Simulation summary

1. HZO in Pc, monoclinic, diffusion of interstitial silicon, an ordered alloy, path: the lowest for long-range travel along one line, charge +4: HSE06 (remark: a rival form or path lies close; not checked against measurements) lowest eigenvalue of the saddle-point elastic dipole tensor relative to the orientation-averaged ground state (positive for lattice expansion) -14.0 eV, intermediate principal value of the saddle-point elastic dipole tensor relative to the orientation-averaged ground state (positive = expansive) -6.9 eV, largest principal value of the saddle-point elastic dipole tensor relative to the orientationally averaged ground-state dipole tensor (positive for lattice expansion) 10.2 eV
2. indium phosphide, diffusion of interstitial lithium, path: the lowest for long-range travel, charge +1: HSE06 (remark: the same calculation in r2SCAN missed its lab check) lowest eigenvalue of the saddle-point elastic dipole tensor relative to the orientation-averaged ground state (positive for lattice expansion) -0.7 eV, intermediate principal value of the saddle-point elastic dipole tensor relative to the orientation-averaged ground state (positive = expansive) 1.1 eV, largest principal value of the saddle-point elastic dipole tensor relative to the orientationally averaged ground-state dipole tensor (positive for lattice expansion) 1.1 eV
3. 4H-silicon carbide in P6₃mc, hexagonal, diffusion of interstitial calcium, path: the lowest for long-range travel within one plane, charge +2: HSE06 (remark: a rival form or path lies close; not checked against measurements) lowest eigenvalue of the saddle-point elastic dipole tensor relative to the orientation-averaged ground state (positive for lattice expansion) -1.5 eV, intermediate principal value of the saddle-point elastic dipole tensor relative to the orientation-averaged ground state (positive = expansive) 0.4 eV, largest principal value of the saddle-point elastic dipole tensor relative to the orientationally averaged ground-state dipole tensor (positive for lattice expansion) 22.2 eV
4. zinc-blende SiGe in F-43m, Br migration by the interstitial mechanism, an ordered alloy, path: the lowest for long-range travel, charge +1: DD-r2SCAN (remark: a rival form or path lies close; an unconfirmed saddle; not checked against measurements) lowest eigenvalue of the saddle-point elastic dipole tensor relative to the orientation-averaged ground state (positive for lattice expansion) -4.0 eV, intermediate principal value of the saddle-point elastic dipole tensor relative to the orientation-averaged ground state (positive = expansive) 1.6 eV, largest principal value of the saddle-point elastic dipole tensor relative to the orientationally averaged ground-state dipole tensor (positive for lattice expansion) 8.6 eV
5. rhodium, vacancy-assisted diffusion of substitutional tungsten on rhodium sites, path: the lowest for long-range travel: r2SCAN (remark: a rival form or path lies close; the same calculation in PBEsol missed its lab check) lowest eigenvalue of the saddle-point elastic dipole tensor relative to the orientation-averaged ground state (positive for lattice expansion) -1.6 eV, intermediate principal value of the saddle-point elastic dipole tensor relative to the orientation-averaged ground state (positive = expansive) 1.2 eV, largest principal value of the saddle-point elastic dipole tensor relative to the orientationally averaged ground-state dipole tensor (positive for lattice expansion) 11.7 eV
6. monoclinic ZrO2 in P21/c, Be migration by the interstitial mechanism, path: the lowest for long-range travel along one line, charge +2: HSE06 (remark: not checked against measurements) lowest eigenvalue of the saddle-point elastic dipole tensor relative to the orientation-averaged ground state (positive for lattice expansion) -5.2 eV, intermediate principal value of the saddle-point elastic dipole tensor relative to the orientation-averaged ground state (positive = expansive) 2.4 eV, largest principal value of the saddle-point elastic dipole tensor relative to the orientationally averaged ground-state dipole tensor (positive for lattice expansion) 9.6 eV
7. ferrite (iron), iron vacancy (v_Fe) diffusion, path: a nearest-neighbour hop: PBEsol (remark: the same calculation in RPBE missed its lab check) lowest eigenvalue of the saddle-point elastic dipole tensor relative to the orientation-averaged ground state (positive for lattice expansion) -3.5 eV, intermediate principal value of the saddle-point elastic dipole tensor relative to the orientation-averaged ground state (positive = expansive) 1.6 eV, largest principal value of the saddle-point elastic dipole tensor relative to the orientationally averaged ground-state dipole tensor (positive for lattice expansion) 1.6 eV
8. carbon in Fd3̄m, cubic, diffusion of interstitial gold, path: the lowest for long-range travel, charge -1: HSE06 (remark: the same calculation in r2SCAN missed its lab check) lowest eigenvalue of the saddle-point elastic dipole tensor relative to the orientation-averaged ground state (positive for lattice expansion) -37.6 eV, intermediate principal value of the saddle-point elastic dipole tensor relative to the orientation-averaged ground state (positive = expansive) -16.6 eV, largest principal value of the saddle-point elastic dipole tensor relative to the orientationally averaged ground-state dipole tensor (positive for lattice expansion) 64.2 eV